Simulation summary

r2SCAN meta-GGA run on Hg4ZnTe5 (R3m) finished: electron-phonon coupling λ with 0.1 holes per atom in r2SCAN = 0.27, logarithmic mean energy of the phonons that couple with 0.1 holes per atom in r2SCAN = 4.3 meV, superconducting temperature by anisotropic theory with 0.1 holes per atom in r2SCAN = 0.0 K, superconducting temperature with 0.1 holes per atom in r2SCAN = 0.0 K